DFT results

Calculations on NaB3CN2 (Cmcm) with hybrid DFT (HSE06) yield a magnetic moment of 0.00 μB/atom.